{"formula": "WFe5", "sg": "P-62m", "xc": "EAM (force field)", "remark": "without LO-TO splitting", "highest Γ-point phonon frequency [cm^-1]": 276}
{"formula": "Zn4InAlO7", "sg": "P6_3/mmc", "xc": "r²SCAN", "cell length a [Å]": 3.250, "cell length c [Å]": 32.82, "density ρ [g/cm³]": 5.699, "average nearest-neighbour interatomic distance [Å]": 1.955, "measured": "a = 3.277, c = 32.72 Å ((1,4)-type)"}
{"formula": "Mn2Co21B6", "sg": "Fm-3m", "case": "-0.75% (001) biaxial strain", "xc": "PBEsol", "density ρ [g/cm³]": 8.734, "average nearest-neighbour interatomic distance [Å]": 2.072, "shortest Mn–X distance (X in the first shell) [Å]": 2.309, "longest Mn bond length in the first coordination shell [Å]": 2.309, "strain perpendicular to the (001) plane [%]": 0.673}
{"formula": "LiMnC2O6", "sg": "R-3", "xc": "r²SCAN", "atomic volume [Å^3/atom]": 9}
{"formula": "TaWMoCo5", "sg": "Amm2", "xc": "r²SCAN", "density of states within about 0.2 eV of the Fermi energy [states/eV per atom]": 0.787, "spin polarisation near the Fermi level [%]": 6.04, "largest atomic spin magnetic moment [μ_B]": 1.381}
{"formula": "LiSn2Cl5", "sg": "P1", "xc": "LDA", "remark": "doubtful", "directional harmonic mean hole mass ⟨1/mh*⟩⁻¹ [m0]": 1.009}
{"formula": "NbIrAgAl", "sg": "P4_2/mmc", "case": "at the lattice parameters of NbIrCuAl", "xc": "r²SCAN", "density of states within about 0.2 eV of the Fermi energy [states/eV per atom]": 0.448}
{"formula": "MnFeZn4", "sg": "Immm", "xc": "r²SCAN", "atomic volume [Å^3/atom]": 14}
{"formula": "orthorhombic ZnGeN2", "case": "+2.25% strain applied along the [100] axis", "xc": "M06-2X", "computed smallest direct gap [eV]": 6.633, "measured": "unstrained ZnGeN2 (orthorhombic, Pna21): band gap = 3.3 eV"}
{"formula": "I2Br", "sg": "C2", "xc": "GLLB-SC", "remark": "doubtful", "directional harmonic mean hole mass ⟨1/mh*⟩⁻¹ [m0]": 1.024}
{"formula": "Cs4Pd2Te3Se", "sg": "Cmc21", "case": "Cm order with 50% unlike pairs", "xc": "optB88-vdW", "directional harmonic mean hole mass ⟨1/mh*⟩⁻¹ [m0]": 1.796}
{"formula": "Sr3Cr2N8", "sg": "R-3m", "xc": "HLE17", "remark": "doubtful: the average over energy may be far from the value at the Fermi level itself, and can even change the other way", "density of states within about 0.4 eV of the Fermi energy [states/eV per atom]": 0.124}
{"formula": "Er3Y5Mn2Pt2", "sg": "I-4m2", "xc": "PBE", "ΔEf [eV/atom]": -0.4}
{"formula": "CdAlPS", "sg": "R3m", "xc": "PET-OMAD-S (machine-learned potential)", "elastic modulus C44 [GPa]": 25.97, "VRH Poisson's ratio": 0.318, "polycrystalline longitudinal sound velocity [km/s]": 5.412, "shear sound speed (polycrystalline) [km/s]": 2.795, "θD from the mean sound velocity [K]": 331.6}
{"formula": "GaB3N2P2", "case": "two-dimensional (2D) nanosheet, uniaxial strain of +2% in the sheet plane, transverse to the shortest primitive vector, no Poisson relaxation", "xc": "LAK", "remark": "doubtful", "CBM depth below vacuum [eV]": 3.3}
{"formula": "InB3NP3", "sg": "Pm", "xc": "r²SCAN", "reflectivity R(λ = 589 nm) [%]": 32.26, "193 nm refractive index": 1.605, "k (193 nm)": 2.056}